First-principles data

## Cu$_{2}$NbN$_{2}$Br [P-6m2], +1.5% biaxial strain in the (10-10) plane
PET-MAD-S 1.6 (machine-learned potential) results
strain energy E$_{s}$: 3.053 meV/atom
avg. in-plane stress (+ = tension): 4.127 GPa

## wurtzite CuCl, +1.6% uniaxial strain along [1-100]
LDA results
remark: doubtful: it includes the strain energy of another functional's geometry
strain energy E$_{s}$: 3.469 meV/atom

## alpha-quartz GeO2 [P3221], -1.5% uniaxial strain along [1-100]
rigid-ion Morse (force field) results
strain energy E$_{s}$: 0.465 meV/atom
uniaxial stress (+ tensile, − compressive): -0.589 GPa

## NaGa$_{4}$ [I4/mmm], +0.5% uniaxial strain along [001]
PET-OMat-S (machine-learned potential) results
strain energy E$_{s}$: 0.119 meV/atom
uniaxial stress (+ tensile, − compressive): 0.363 GPa

## ordered In$_{0.6}$Al$_{0.4}$As [R3m], +2% biaxial strain in the (0001) plane, other dimensions held
r2SCAN results
strain energy E$_{s}$: 9.595 meV/atom
avg. in-plane stress (+ = tension): 2.822 GPa

## ordered WGe$_{0.5}$Si$_{1.5}$ [P2/m], +3.38% shear strain between [001] and [010]
PET-OMat-S (machine-learned potential) results
strain energy E$_{s}$: 5.706 meV/atom
stress in shear: 3.846 GPa

## ordered Hf$_{0.5}$Ti$_{0.5}$Ge [Pmma], -3.6% uniaxial strain along [001], other dimensions held
PBE results
remark: doubtful
strain energy E$_{s}$: 9.501 meV/atom
uniaxial stress (+ tensile, − compressive): -4.847 GPa

## Zr2GeSiO8 [P3], +0.75% uniaxial strain along [11-20]
rigid-ion Morse (force field) results
strain energy E$_{s}$: 0.192 meV/atom
uniaxial stress (+ tensile, − compressive): 0.330 GPa

## LaYAl$_{2}$O$_{6}$ [R32], +5.4% shear strain between [1-100] and [0001]
MACE-MPA-0+D3(BJ) (machine-learned potential) results
strain energy E$_{s}$: 8.844 meV/atom
stress in shear: 5.449 GPa

## Pb$_{2}$CGe [Cm], -3% biaxial strain in the (100) plane
PET-MAD-S 1.6 (machine-learned potential) results
strain energy E$_{s}$: 11.40 meV/atom
avg. in-plane stress (+ = tension): -2.558 GPa

## RbAlO2 [Fd-3m], +1.6% biaxial strain in the (001) plane
PBEsol results
strain energy E$_{s}$: 2.036 meV/atom
avg. in-plane stress (+ = tension): 1.327 GPa

## α-Si$_{3}$N$_{4}$, -2.4% biaxial strain in the (0001) plane
PBEsol results
strain energy E$_{s}$: 18.16 meV/atom
avg. in-plane stress (+ = tension): -11.66 GPa

## SbAsN$_{2}$, 2D slab, +0.75% biaxial strain in its plane
PBE results
strain energy E$_{s}$: 0.808 meV/atom
mean in-plane stress (σ$_{xx}$ + σ$_{yy}$)/2 (negative in compression): 0.593 N/m

## Ga$_{5}$AlAs$_{6}$ [P3m1], +1.2% biaxial strain in the (0001) plane
GFN1-xTB (tight binding) results
strain energy E$_{s}$: 2.382 meV/atom
avg. in-plane stress (+ = tension): 1.365 GPa

## beta-quartz SiO$_{2}$, +1.5% uniaxial strain along [1-100]
BKS (force field) results
strain energy E$_{s}$: 1.310 meV/atom
uniaxial stress (+ tensile, − compressive): 2.058 GPa

## CdSbSnBr [Pmmn], +0.75% uniaxial strain along [010]
SevenNet-l3i5 (machine-learned potential) results
strain energy E$_{s}$: 0.133 meV/atom
uniaxial stress (+ tensile, − compressive): 0.187 GPa

## W$_{7}$Nb [P-4m2], -0.8% uniaxial strain along [100]
PBEsol results
strain energy E$_{s}$: 2.008 meV/atom
uniaxial stress (+ tensile, − compressive): -4.392 GPa

## Mg$_{4}$ZrSnO$_{8}$ [P2/m], +4.5% biaxial strain in the (001) plane, other dimensions held
rigid-ion Morse (force field) results
strain energy E$_{s}$: 32.90 meV/atom
avg. in-plane stress (+ = tension): 8.306 GPa

## TiSn$_{3}$S$_{8}$ [R-3m], -1% uniaxial strain along [1-100]
PBEsol results
strain energy E$_{s}$: 0.482 meV/atom
uniaxial stress (+ tensile, − compressive): -0.605 GPa

## Mg3ZnO4 [Pm-3m], +1% uniaxial strain along [110]
rigid-ion Morse (force field) results
strain energy E$_{s}$: 0.757 meV/atom
uniaxial stress (+ tensile, − compressive): 2.553 GPa

## GaTe, 2D slab, +3% biaxial strain in its plane
PBEsol results
strain energy E$_{s}$: 13.37 meV/atom
mean in-plane stress (σ$_{xx}$ + σ$_{yy}$)/2 (negative in compression): 1.978 N/m

## Al$_{2}$Cu [P-3m1], +1.2% biaxial strain in the (0001) plane
EAM (force field) results
strain energy E$_{s}$: 3.049 meV/atom
avg. in-plane stress (+ = tension): 2.813 GPa

## Hg2STe [P-4m2], +1.5% uniaxial strain along [001]
r²SCAN+rVV10 results
strain energy E$_{s}$: 0.449 meV/atom
uniaxial stress (+ tensile, − compressive): 0.330 GPa

## SeO$_{2}$ [Pmc2$_{1}$], +2% biaxial strain in the (001) plane, other dimensions held
PET-OMAD-S+D3(BJ) (machine-learned potential) results
strain energy E$_{s}$: 3.240 meV/atom
avg. in-plane stress (+ = tension): 1.802 GPa

## Li$_{2}$MnTa$_{3}$O$_{8}$ [R3m], +3% uniaxial strain along [0001], other dimensions held
SevenNet-l3i5 (machine-learned potential) results
strain energy E$_{s}$: 3.761 meV/atom
uniaxial stress (+ tensile, − compressive): 3.315 GPa

## CsCl-type RuSi, -2% uniaxial strain along [110]
PBE results
strain energy E$_{s}$: 3.211 meV/atom
uniaxial stress (+ tensile, − compressive): -4.447 GPa

## TiHfCN [P4/mmm], +1% biaxial strain in the (001) plane
PET-OMat-S (machine-learned potential) results
strain energy E$_{s}$: 3.622 meV/atom
avg. in-plane stress (+ = tension): 5.087 GPa

## BeZnO$_{2}$ [P3m1], -1.5% biaxial strain in the (0001) plane
PET-MAD-S 1.6 (machine-learned potential) results
strain energy E$_{s}$: 3.713 meV/atom
avg. in-plane stress (+ = tension): -4.411 GPa

## ordered Cs$_{0.5}$Na$_{0.5}$F [R-3m], +1% biaxial strain in the (0001) plane
revPBE results
strain energy E$_{s}$: 0.539 meV/atom
avg. in-plane stress (+ = tension): 0.390 GPa

## Na$_{5}$CoSO$_{2}$ [P4/mmm], -1.5% biaxial strain in the (001) plane
MACE-MPA-0 (machine-learned potential) results
strain energy E$_{s}$: 1.952 meV/atom
avg. in-plane stress (+ = tension): -1.089 GPa

## Ti$_{5}$Al$_{2}$C$_{3}$ MAX phase, +2% biaxial strain in the (0001) plane
MACE-MPA-0 (machine-learned potential) results
strain energy E$_{s}$: 11.53 meV/atom
avg. in-plane stress (+ = tension): 6.744 GPa

## ordered Ba$_{0.5}$Ca$_{0.5}$TiO$_{3}$ [P4/mmm], -2.4% biaxial strain in the (110) plane
rigid-ion Morse (force field) results
strain energy E$_{s}$: 16.25 meV/atom
avg. in-plane stress (+ = tension): -9.288 GPa